Task: estimate the r²SCAN result for Fe2GeS4 (Pmn21, No. 31).
Answer: total magnetic moment per atom 0.0 Bohr magnetons per atom

Q: What does r²SCAN give for LiMg(CN2)(N3) (P21/m, No. 11)?
A: The total magnetic moment per atom is 0.0 Bohr magnetons per atom.